First-principles data

Crystal, Case, Functional, Remark, Result
gaseous Mo(NtBu)Me, name: (tert-butylimido)(methyl)molybdenum, B2GP-PLYP-D3(BJ)//ωB97X-D3(BJ), not checked against measurements; spin-contaminated, vertical ionisation energy (VIE) 7.33 eV; adiabatic IE 6.28 eV; vertical EA 0.74 eV; EA_adiab 0.86 eV; vertical detachment energy of the anion 0.87 eV
gaseous NbH5, name: niobium pentahydride, PBE0-D3(BJ)//ωB97X-D3(BJ), not checked against measurements, vertical ionisation energy (VIE) 10.99 eV; IP_ad (cation rearranges during geometry optimization) 7.70 eV; vertical EA 1.43 eV; EA_adiab 1.71 eV; vertical detachment energy of the anion 1.90 eV
gaseous SiH3(NMe2), name: (dimethylamino)silane, r²SCAN-D4//ωB97X-D3(BJ), not checked against measurements, vertical ionisation energy (VIE) 8.26 eV; adiabatic IE 7.83 eV
gaseous RhOCl2, name: dichlorooxorhodium, PBE0-D3(BJ)//ωB97X-D3(BJ), not checked against measurements, vertical ionisation energy (VIE) 10.42 eV; vertical EA 2.81 eV; EA_adiab 3.40 eV; vertical detachment energy of the anion 4.08 eV
gaseous Mg(NCO)2, name: bis(isocyanato)magnesium, CCSD(T)//ωB97X-D3(BJ), not checked against measurements, vertical ionisation energy (VIE) 10.89 eV; adiabatic IE 10.64 eV; vertical EA 0.54 eV; EA_adiab 1.30 eV; vertical detachment energy of the anion 2.16 eV
gaseous TiF4(AsH3), name: (arsine)tetrafluorotitanium, ωB97M-V//ωB97X-D3(BJ), not checked against measurements, vertical ionisation energy (VIE) 11.12 eV; IE_ad (cation made up of loosely associated fragments) 9.48 eV; vertical EA 0.70 eV; EA_adiab 1.81 eV; vertical detachment energy of the anion 2.89 eV
gaseous Si(nBu)Cl2, name: butyldichlorosilicon, ωB97M-V//ωB97X-D3(BJ), not checked against measurements, vertical ionisation energy (VIE) 8.00 eV; adiabatic IE 6.63 eV; vertical EA 1.34 eV; vertical detachment energy of the anion 3.00 eV
gaseous PtI, name: platinum monoiodide, B2GP-PLYP-D3(BJ)//ωB97X-D3(BJ), "not checked against measurements; includes a large, rough spin-orbit shift", vertical ionisation energy (VIE) 8.69 eV; EA_adiab 2.36 eV
gaseous HfFCl2, name: dichlorofluorohafnium, CCSD(T)//ωB97X-D3(BJ), not checked against measurements, vertical ionisation energy (VIE) 8.12 eV; adiabatic IE 7.89 eV; vertical EA 1.38 eV; EA_adiab 1.43 eV; vertical detachment energy of the anion 1.55 eV
gaseous Sb(SiMe3)3, name: tris(trimethylsilyl)antimony, B2GP-PLYP-D3(BJ)//ωB97X-D3(BJ), not checked against measurements, vertical ionisation energy (VIE) 7.46 eV; adiabatic IE 6.68 eV
gaseous MoO2(OEt), name: ethoxodioxomolybdenum, CCSD(T)//ωB97X-D3(BJ), not checked against measurements, vertical ionisation energy (VIE) 8.70 eV; adiabatic IE 8.43 eV; vertical EA 1.60 eV; EA_adiab 1.87 eV; vertical detachment energy of the anion 1.90 eV
gaseous HfF4(C2H4), name: (ethylene)tetrafluorohafnium, r²SCAN-D4//ωB97X-D3(BJ), not checked against measurements, vertical ionisation energy (VIE) 11.32 eV; IE_ad (cation made up of loosely associated fragments) 10.05 eV; EA_adiab 1.28 eV; vertical detachment energy of the anion 2.74 eV
gaseous As(NMe2), name: (dimethylamido)arsenic, PBE0-D3(BJ)//ωB97X-D3(BJ), not checked against measurements; a ground state's spin is unsure, vertical ionisation energy (VIE) 7.07 eV; adiabatic IE 6.89 eV; vertical EA 0.70 eV; EA_adiab 0.79 eV
gaseous AlH(NHMe), name: hydrido(methylamido)aluminium, B2GP-PLYP-D3(BJ)//ωB97X-D3(BJ), not checked against measurements, vertical ionisation energy (VIE) 7.58 eV; adiabatic IE 6.70 eV; vertical EA 0.54 eV; EA_adiab 0.89 eV; vertical detachment energy of the anion 1.18 eV
gaseous Ir(iPr-amd), "name: (N,N'-diisopropylacetamidinato)iridium", PBE0-D3(BJ)//ωB97X-D3(BJ), not checked against measurements, vertical ionisation energy (VIE) 5.87 eV; adiabatic IE 5.73 eV; vertical EA 0.33 eV
gaseous GaMe2(OiPr), name: isopropoxodimethylgallium, CCSD(T)//ωB97X-D3(BJ), not checked against measurements, vertical ionisation energy (VIE) 9.63 eV; adiabatic IE 8.84 eV; EA_adiab 0.06 eV; vertical detachment energy of the anion 0.99 eV
gaseous Mo(CO)(NH3), name: ammine(carbonyl)molybdenum, PBE0-D3(BJ)//ωB97X-D3(BJ), not checked against measurements, vertical ionisation energy (VIE) 5.77 eV; adiabatic IE 5.51 eV; vertical EA 0.51 eV; EA_adiab 0.55 eV; vertical detachment energy of the anion 0.54 eV
gaseous ReO2Cl2, name: dichlorodioxorhenium, PBE0-D3(BJ)//ωB97X-D3(BJ), not checked against measurements, vertical ionisation energy (VIE) 9.34 eV; adiabatic IE 8.84 eV; vertical EA 2.42 eV; EA_adiab 2.76 eV; vertical detachment energy of the anion 3.13 eV
gaseous TaOCl2, name: dichlorooxotantalum, ωB97M-V//ωB97X-D3(BJ), not checked against measurements, vertical ionisation energy (VIE) 9.17 eV; adiabatic IE 8.73 eV; vertical EA 1.90 eV; EA_adiab 1.95 eV; vertical detachment energy of the anion 2.05 eV
gaseous Rh(allyl)2, name: bis(allyl)rhodium, ωB97M-V//ωB97X-D3(BJ), not checked against measurements; spin-contaminated, vertical ionisation energy (VIE) 7.38 eV
gaseous Ta(NEtMe)2, name: bis(ethylmethylamido)tantalum, PBE0-D3(BJ)//ωB97X-D3(BJ), not checked against measurements, vertical ionisation energy (VIE) 5.52 eV
gaseous MoCpH2, name: (cyclopentadienyl)dihydridomolybdenum, ωB97M-V//ωB97X-D3(BJ), not checked against measurements, vertical ionisation energy (VIE) 7.81 eV; IP_ad (cation rearranges during geometry optimization) 6.64 eV; vertical EA 0.76 eV; EA_adiab 1.11 eV; vertical detachment energy of the anion 1.29 eV
gaseous GeF4(NMe3), name: tetrafluoro(trimethylamine)germanium, ωB97M-V//ωB97X-D3(BJ), not checked against measurements, vertical ionisation energy (VIE) 11.45 eV; IE_ad (cation made up of loosely associated fragments) 8.54 eV; EA_adiab 0.74 eV; vertical detachment energy of the anion 2.77 eV
gaseous TaEt, name: ethyltantalum, PBE0-D3(BJ)//ωB97X-D3(BJ), not checked against measurements, vertical ionisation energy (VIE) 6.57 eV; IP_ad (cation rearranges during geometry optimization) 6.36 eV; vertical EA 0.57 eV; EA_adiab 0.65 eV; vertical detachment energy of the anion 0.72 eV
gaseous Si(allyl)Me3, name: (allyl)trimethylsilane, B2GP-PLYP-D3(BJ)//ωB97X-D3(BJ), not checked against measurements, vertical ionisation energy (VIE) 8.90 eV; adiabatic IE 8.19 eV
gaseous SeHCl, name: chlorohydridoselenium, r²SCAN-D4//ωB97X-D3(BJ), not checked against measurements, vertical ionisation energy (VIE) 9.40 eV; adiabatic IE 9.34 eV; vertical EA 0.52 eV; vertical detachment energy of the anion 3.07 eV
gaseous SiClI, name: chloroiodosilylene, r²SCAN-D4//ωB97X-D3(BJ), this method's mean absolute error is over its lab check's limit, vertical ionisation energy (VIE) 9.15 eV
gaseous Nb(O)Me2, name: dimethyloxoniobium, ωB97M-V//ωB97X-D3(BJ), not checked against measurements, vertical ionisation energy (VIE) 7.61 eV; adiabatic IE 7.37 eV; vertical EA 0.79 eV
gaseous SbS, name: antimony monosulfide, CCSD(T)//ωB97X-D3(BJ), not checked against measurements, vertical ionisation energy (VIE) 7.58 eV; adiabatic IE 7.63 eV; vertical EA 1.53 eV; EA_adiab 1.72 eV; vertical detachment energy of the anion 1.71 eV
gaseous GeH2Et2, name: diethylgermane, CCSD(T)//ωB97X-D3(BJ), not checked against measurements, vertical ionisation energy (VIE) 10.04 eV; adiabatic IE 9.11 eV
gaseous HfCl3(NH3), name: amminetrichlorohafnium, r²SCAN-D4//ωB97X-D3(BJ), not checked against measurements, vertical ionisation energy (VIE) 6.89 eV; adiabatic IE 5.84 eV; vertical EA 0.54 eV; EA_adiab 0.77 eV; vertical detachment energy of the anion 1.06 eV
gaseous ReI4, name: rhenium tetraiodide, CCSD(T)//ωB97X-D3(BJ), not checked against measurements, vertical ionisation energy (VIE) 7.49 eV; adiabatic IE 7.35 eV; EA_adiab 3.43 eV